Computed values

crystal & space group & system & method & remark & result \\
\hline
cubic CoH6Mn2 & #225 & - & DFT-r2SCAN & - & density 4.72 g/cm³; energy above competing phases 16 meV/atom; cohesive energy 2.87 eV/atom; states at Fermi level 0.11 per eV per atom \\
orthorhombic Be3Ni2Zr (110) surface & #65 & spin-paired calculation & DFT-r2SCAN & - & surface energy 2.4 J/m2 \\
Cu(111) (Fm-3m) deposited on InF3(0001) (R-3c) & - & - & r2SCAN+rVV10 & - & shortest distance across 2.05 Å; interface dipole -1.06 eV \\
Pd2Si(0001) (P-62m)/ZnO(0001)A (P63mc) contact & - & - & r2SCAN+rVV10 with HSE06 band edges & this method failed a lab check: a barrier's change between two metals on one substrate & electron barrier 0.362 eV; hole barrier 2.16 eV \\
YPt2(110) (Fd-3m) deposited on K3Sb(0001) (P63/mmc), coincidence cell 2 & - & - & r2SCAN+rVV10 & this method failed a lab check: work of separation & work of separation 1.11 J/m² \\
Zr5Ge3(10-10) (P63/mcm) deposited on CaZrO3(100) (Pnma) & - & - & r2SCAN+rVV10 & - & shortest distance across 2.01 Å; interface dipole 0.675 eV \\
P63/mmc BaNiO3(11-20) on P21/c Ag2SiS3(001) & - & - & r2SCAN+rVV10 & - & work of separation 0.638 J/m²; shortest distance across 2.26 Å; interface dipole -0.766 eV \\
ScAlO3(100) (Pnma) deposited on BaTiO3(110) (P4mm) & - & - & r2SCAN+rVV10 & - & work of separation 1.66 J/m²; shortest distance across 1.88 Å \\
Ba3Cd2As2F4 & I4/mmm & - & DFT-HSE06 & - & theoretical band gap 1.8 eV \\
Al3Sc(111) in contact with AlF3(01−12) & - & - & r2SCAN+rVV10 with HSE06 band edges & - & electron barrier 2.33 eV \\
Fm-3m SrO(100) on Ia-3 Lu2O3(100) & - & - & r2SCAN+rVV10 & - & work of separation 1.34 J/m²; shortest distance across 2.06 Å; interface dipole -0.237 eV \\
La2SiO5(100) (P21/c)/Ta2O5(110) (C2/c) & - & - & r2SCAN+rVV10 with HSE06 band edges & - & valence offset (film less substrate) -0.0324 eV; conduction offset (film less substrate) 1.52 eV \\
Li2ZrF6(20-21) (P-31m)/GeAsSe(001) (Pnna) & - & - & r2SCAN+rVV10 with HSE06 band edges & - & valence offset (film less substrate) -5.67 eV; conduction offset (film less substrate) 1.04 eV \\
LiZnP(110) (F-43m)/AlAs(110) (F-43m) & - & - & r2SCAN+rVV10 with HSE06 band edges & - & valence offset (film less substrate) 0.397 eV; conduction offset (film less substrate) 0.269 eV \\
Fm-3m Au(111) on P-3c1 Mg4Ta2O9(0001) & - & - & r2SCAN+rVV10 & - & shortest distance across 2.84 Å; interface dipole 1.16 eV \\
MgGeP2(110) (I-42d) deposited on Ca2Sn(001) (Pnma) & - & - & r2SCAN+rVV10 & - & work of separation 1.38 J/m²; shortest distance across 2.63 Å; interface dipole 1.60 eV \\
YSi2(001) (I41/amd) deposited on ZnSe(100) (F-43m) & - & - & r2SCAN+rVV10 & - & shortest distance across 2.36 Å; interface dipole -1.41 eV \\
LiI(100) (Fm-3m)/AlSb(110) (F-43m) & - & - & r2SCAN+rVV10 with HSE06 band edges & - & valence offset (film less substrate) -2.57 eV; conduction offset (film less substrate) 0.837 eV \\
Ba2CaWO6(112) (I4/m)/GeTe(11-20) (R3m) & - & - & r2SCAN+rVV10 with HSE06 band edges & - & valence offset (film less substrate) -3.55 eV; conduction offset (film less substrate) -0.0120 eV \\
tetragonal ordered ZnTe0.25S0.75 & #121 & - & DFT-r2SCAN & - & density 4.66 g/cm³; energy above competing phases 42 meV/atom; cohesive energy 2.96 eV/atom \\
R-3m Y2C(0001) on P63/mmc Ta4AlC3(0001) & - & - & r2SCAN+rVV10 & - & work of separation 2.96 J/m²; shortest distance across 3.03 Å; contact potential -0.402 eV \\
Fm-3m ThSe(100) on 6H SiC(10-10) & - & - & r2SCAN+rVV10 with HSE06 band edges & this method failed a lab check: a barrier's change between two metals on one substrate & electron barrier 1.64 eV; hole barrier 1.28 eV \\
Ar(100) (Fm-3m)/GaP(110) (F-43m) & - & - & r2SCAN+rVV10 with HSE06 band edges & - & valence offset (film less substrate) -5.44 eV; conduction offset (film less substrate) 2.76 eV \\
Cu(100) (Fm-3m) deposited on ZrB12(100) (Fm-3m), coincidence cell 3 & - & - & r2SCAN+rVV10 & - & work of separation 3.40 J/m²; shortest distance across 2.11 Å; contact potential -0.364 eV \\